When the O vacancy paired with an Al dopant on a Zr site in ordered Hf$_{0.5}$Zr$_{0.5}$O$_{2}$ (Pc) (polar orthorhombic phase, Hf and Zr in alternate (001) planes, charge 0, spin 1/2, on the O site with 2 Hf and 2 Zr at a mean 2.19 Å, about C1 symmetry, nucleus: O with 2 Hf at 2.14 to 2.23 Å and 2 Zr at 2.16 to 2.24 Å, 2.24 Å from the atom with the most spin) is calculated with DFT-HSE06, the atomic p spin population ρ$_{p}$ (PAW sphere) is 0.010 electrons.

When a Sb dopant on a N site in wurtzite AlN (P6$_{3}$mc) (charge +3, spin 3/2, about C3v symmetry, nucleus: N with 4 Al at 1.82 to 1.91 Å, 3.42 Å from the atom with the most spin, mean of 3 alike) is calculated with DFT-HSE06 (remark: the ground state is unsure), the atomic p spin population ρ$_{p}$ (PAW sphere) is 0.035 electrons.

When a Cu interstitial defect paired with a Ba dopant on a Hf site in baddeleyite-type HfO$_{2}$ (charge 0, spin 1/2, about C1 symmetry, nucleus: O with 1 Cu at 1.93 Å and 3 Hf at 2.13 to 2.21 Å, 1.93 Å from the atom with the most spin) is calculated with DFT-HSE06, the atomic p spin population ρ$_{p}$ (PAW sphere) is 0.082 electrons.

When a Mn dopant on a Zr site in monoclinic ZrO$_{2}$ (P2$_{1}$/c) (charge +2, spin 1/2, about C1 symmetry, nucleus: O with 1 Mn at 2.00 Å and 3 Zr at 2.21 to 2.64 Å, 2.0 Å from the atom with the most spin) is calculated with DFT-HSE06 (remark: the ground state is unsure; may be spin-contaminated), the atomic p spin population ρ$_{p}$ (PAW sphere) is -0.077 electrons.

When Mn on Hf's site in HfSiO4 (I41/amd) (charge 0, spin 3/2, about C2v symmetry, nucleus: O with 1 Si at 1.64 Å, 1 Mn at 1.91 Å and 1 Hf at 2.19 Å, 1.91 Å from the atom with the most spin, mean of 2 alike) is calculated with DFT-HSE06, the atomic p spin population ρ$_{p}$ (PAW sphere) is -0.076 electrons.

We ran DFT-HSE06 on a H interstitial defect paired with a Ca dopant on an Al site in corundum (Al$_{2}$O$_{3}$) (charge -1, spin 1/2, about C1 symmetry, nucleus: O with 4 Al at 1.86 to 1.98 Å and 1 H at 2.06 Å, 2.06 Å from the atom with the most spin, the higher in isotropic coupling's size of 2 such) (remark: this charge is never the stable one) and found that its atomic p spin population ρ$_{p}$ (PAW sphere) is 0.039 electrons.

When Mn on Ga's site next to a vacancy of N in wurtzite GaN (P63mc) (charge -1, spin 2, about C1 symmetry, nucleus: N with 4 Ga at 1.92 to 1.97 Å, 3.59 Å from the atom with the most spin, mean of 2 alike) is calculated with DFT-HSE06 (remark: may be spin-contaminated), the atomic p spin population ρ$_{p}$ (PAW sphere) is -0.024 electrons.

When a F dopant on an O site paired with an As dopant on a Ge site in argutite (GeO$_{2}$) (charge +1, spin 1/2, about Cs symmetry, nucleus: O with 3 Ge at 1.87 to 1.91 Å, 4.33 Å from the atom with the most spin, mean of 2 alike) is calculated with DFT-HSE06 (remark: this charge is never the stable one), the atomic p spin population ρ$_{p}$ (PAW sphere) is 0.008 electrons.

We ran DFT-HSE06 on a Mg dopant on a Ga site paired with a Mg dopant on a Ga site in monoclinic Ga$_{2}$O$_{3}$ (charge +1, spin 3/2, on the Ga site with 6 O at a mean 2.00 Å and the Ga site with 6 O at a mean 2.00 Å, about C1 symmetry, nucleus: O with 2 Ga at 1.90 Å and 1 Mg at 2.11 Å, 4.93 Å from the atom with the most spin) and found that its atomic p spin population ρ$_{p}$ (PAW sphere) is 0.540 electrons.